Simulation summary

r²SCAN predicts that a Sr dopant on an Y site (SrY) in Y2Mo2O7 (Fd-3m) (on 1 of 8 sublattice sites) has a DOS near E_F (about ±0.4 eV) of 0.235 states/eV per atom, a spin polarization near the Fermi level of 99.94 %, a total spin magnetic moment of the cell of 15 μB and a largest atomic spin magnetic moment of 1.309 μB. HSEsol predicts that a Cr dopant on a Hf site (CrHf) in B1 HfC (on 1 of 16 sublattice sites) has a DOS near E_F (about ±0.4 eV) of 0.137 states/eV per atom, a spin polarization near the Fermi level of 22.85 % and a largest atomic spin magnetic moment of 2.630 μB. PBEsol+D3(BJ) gives a Mg dopant on a Bi site (MgBi) in BaAu2Bi4 (P42/mnm) (with 12.5% magnesium) a DOS near E_F (about ±0.4 eV) of 0.436 states/eV per atom. HSE06 gives a neutral Pd monovacancy (VPd) (site 2 of 4) in Pd9AuSn2 (P4/mmm) (simulation box of 24 atoms) a DOS near E_F (about ±0.4 eV) of 0.485 states/eV per atom. HSE06 gives Co2Cu2In2BiSb (Pm) a DOS near E_F (about ±0.4 eV) of 0.351 states/eV per atom and a ΔH_mix relative to CoCuInBi (Pmn21) and CoCuInSb (Pmn21) of 7.524 meV per atom. LDA gives an In dopant on a Ge site (InGe) (site 2 of 2) in Zn3Ga2Ge3N8 (Cmm2) (on 1 of 6 sublattice sites) a DOS near E_F (about ±0.4 eV) of 0.145 states/eV per atom. LDA predicts that Ga4Al2N5As (P3m1) has a DOS near E_F (about ±0.4 eV) of 0.101 states/eV per atom. PBEsol predicts that a La dopant on a Ca site (LaCa) in ordered CaPd2Ge1.5Si0.5 (C222) (on 1 of 6 sublattice sites) has a DOS near E_F (about ±0.4 eV) of 0.465 states/eV per atom. PBEsol gives MgTiTa (P4/nmm) a DOS near E_F (about ±0.4 eV) of 0.997 states/eV per atom, a Voigt–Reuss–Hill shear modulus of 43.96 GPa, a VRH Young's modulus of 111.9 GPa, an elastic constant C11 of 145.9 GPa, an elastic constant C12 of 65.66 GPa and an elastic constant C13 of 65.38 GPa. r2SCAN+rVV10 gives Zr2TaSe5Te (Cm) a DOS near E_F (about ±0.4 eV) of 0.368 states/eV per atom. r²SCAN gives a neutral Pt monovacancy (VPt) (4-fold site) in Y2Pt3PdGa4 (P-4m2) (simulation box of 30 atoms) a DOS near E_F (about ±0.4 eV) of 0.527 states/eV per atom. vdW-DF-cx gives 2H-NbS2 (P63/mmc) a DOS near E_F (about ±0.4 eV) of 0.707 states/eV per atom.